A neutral V<sub>Se</sub> center (site 3 of 3) in HfTaSe<sub>3</sub>Te (P3m1, #156) (24-atom cell, from the pure elements) was studied in PET-MAD-S 1.6 (machine-learned potential) (remark: doubtful: it includes the strain energy of another functional's geometry), where its ΔE<sub>f</sub> equals 3.53 eV.

Within BLYP, SrMg<sub>2</sub>Ag<sub>4</sub> (I4/mmm, #139) (remark: doubtful) is found to have a density of states within about 0.2 eV of the Fermi energy of 0.337 states/eV per atom.

A (100)-oriented film of CeCu2Si2 (about 8 Å thick, with La for the outermost Ce) was studied in PBEsol+SOC, where its density of states within about 0.2 eV of the Fermi energy equals 0.978 states/eV per atom.

CoPdAu<sub>2</sub>Ni<sub>3</sub> (Imm2, #44) was studied in r2SCAN meta-GGA (remark: doubtful: it includes the strain energy of another functional's geometry), where its enthalpy of mixing ΔH<sub>mix</sub> from the Imm2 end members CoPd<sub>3</sub>Ni<sub>3</sub> and CoAu<sub>3</sub>Ni<sub>3</sub> equals -0.486 meV/atom.

Within r2SCAN meta-GGA, CoCrP<sub>2</sub> (Pmc2<sub>1</sub>, #26) is found to have a density of states within about 0.4 eV of the Fermi energy of 0.409 states/eV per atom, a degree of spin polarisation around E<sub>F</sub> of -17.22 % and a maximum site-projected spin moment of 1.486 μB.

Ba<sub>2</sub>SrSeO<sub>6</sub> (Fm-3m, #225) was studied in DFT (PBEsol), where its volume per atom equals 14.5 Å³ per atom.

Li substituting for Pd in YPt5Pd2 (Pbam) (1 in 8) was studied in MACE-MPA-0 (machine-learned potential), where its ΔE<sub>sub</sub> equals -0.80 eV.

Pb substituting for Bi in BiCrS3 (P-1) (1 in 6) was studied in B3PW91, where its theoretical max. energy gap near E<sub>F</sub> equals 0.655 eV, its total spin magnetic moment of the cell equals 17 μB and its maximum site-projected spin moment equals 3.072 μB.

When PbSnS2 (Pnma) is measured, the optical gap is 1.05 eV. Within r2SCAN meta-GGA, PbSnS<sub>2</sub> (P-3m1, #164) is found to have a theoretical E<sub>gap</sub> of 0.00 eV.

A neutral Ga-on-Al antisite in Mg3GaAlN4 (Cc) (36-atom cell, from the pure elements) was studied in r2SCAN meta-GGA, where its ΔE<sub>f</sub> equals 2.04 eV.

Within EAM (force field), the (100) surface of Co3Ni8 (C2/m) (3.8 Å film) is found to have a surface formation energy of 2.85 J/m².

Within OFR2, a neutral O<sub>i</sub> center in Fr<sub>2</sub>Na<sub>3</sub>Br<sub>5</sub> (C2/m, #12) (30-atom cell) is found to have a theoretical max. energy gap near E<sub>F</sub> of 2.290 eV and a theoretical gap between the highest occupied and lowest unoccupied levels of 1.416 eV.

The (001) surface of V2Al3 (P4132) (10.0 Å film) was studied in r2SCAN+D3(BJ)-ATM, where its work function equals 4.22 eV.

Within DFT (PBEsol), a (100)-oriented surface of In<sub>2</sub>Ga<sub>2</sub>AlAs<sub>5</sub> (I-4m2, #119) (6.2 Å film) is found to have a CBM depth below vacuum of 4.85 eV.

Within r2SCAN meta-GGA, a Ni<sub>Co</sub> center in MoIr<sub>2</sub>Co (Cmcm, #63) (1 in 8) is found to have a ΔE<sub>sub</sub> of -0.07 eV.

Within DFT (PBEsol), a neutral Ca vacancy in CaCO3 (P-1) (30-atom cell, from the pure elements) is found to have a ΔE<sub>f</sub> of 9.60 eV.

Within r2SCAN meta-GGA, the (100) surface of Rb2RuCl5Br (I4mm) (3.5 Å film) is found to have an avg. NN distance r<sub>NN</sub> of 2.574 angstrom, a slab thickness d between the centres of the outermost atoms of 3.322 angstrom and a min. internuclear distance of 2.342 angstrom.

NaTaBr6 (C2/m) was studied in rVV10, where its arithmetic mean of the Voigt and Reuss shear moduli equals 7.13 GPa, its VRH-averaged elastic modulus E equals 18.54 GPa and its Poisson's ratio ν<sub>H</sub> in the Hill approximation equals 0.300.

Within r2SCAN meta-GGA, a (010)-oriented surface of PtPdIn (C2/m, #12) (6.2 Å film) is found to have a theoretical E<sub>gap</sub> of 0.00 eV.

Within DFT (PBEsol), an In<sub>Ti</sub> center in β-Ti<sub>3</sub>Au (1 in 24) is found to have a density of states within about 0.4 eV of the Fermi energy of 1.089 states/eV per atom.

Within r2SCAN meta-GGA, BaIrNiCu (R3m, #160) is found to have a density of states within about 0.4 eV of the Fermi energy of 0.734 states/eV per atom.

Within r2SCAN meta-GGA, a neutral Se<sub>Cd</sub> center in pyrite-type CdSe<sub>2</sub> (24-atom cell, Se-rich) is found to have a ΔE<sub>f</sub> of 2.27 eV.

A neutral Pt<sub>Hf</sub> center (next to 1 S and 5 Se) in a sheet of Hf<sub>2</sub>Pt<sub>3</sub>S<sub>7</sub>Se<sub>3</sub> (30-atom cell) was studied in r2SCAN meta-GGA (remark: doubtful), where its CBM depth below vacuum equals 4.75 eV.

ordered Hf<sub>0.5</sub>Zr<sub>0.5</sub>Se<sub>5</sub> (Amm2, #38) was studied in DFT-LDA, where its volume per atom equals 24.6 Å³ per atom.